Computed values

r2SCAN run on Zr5Al3C [#193] finished: total magnetic moment per atom = 0.00 μB/atom
Boltzmann transport at a constant relaxation time (r2SCAN's bands fitted to HSE06's, with spin-orbit coupling) run on CsScTe2 [#166], temperature: 600, bands: hse06, doping: 21 finished: peak thermoelectric power factor (PF) for holes at 600 K with a constant relaxation time of 10 fs = 9.8 μW/(cm K²), p-type PF_max (best axis, 600 K, τ = 10 fs) = 14.4 μW/(cm K²), p-type power factor anisotropy at 600 K (best-axis peak over worst-axis value at the same doping) = 26.4
r2SCAN+rVV10 run on ErOI [#130] finished: theoretical density = 7.08 g/cm3, E_compound − E_competing phases = 13 meV per atom
the Boltzmann equation for a metal (on r2SCAN's electron-phonon coupling, with PBEsol's spin-orbit correction) run on Hf4C3N [#221], spin-orbit: if heavy finished: phonon-limited electrical resistivity at 300 K = 14.72 μΩ cm, minimum over directions of the phonon-limited resistivity ρ at 300 K (r2SCAN, with SOC correction if any) = 14.72 μΩ cm, resistivity along the most resistive direction divided by that along the least resistive (r²SCAN, any spin-orbit correction included) = 1.00, r2SCAN electron mean free path at 300 K, including any spin-orbit correction = 12.0 nm, Drude momentum relaxation time of electrons at 300 K in r2SCAN, with any spin-orbit coupling correction included = 13.3 fs, electrical resistivity of a square nanowire 8 nm wide at 300 K (r2SCAN, with any SOC correction) = 27.2 μΩ cm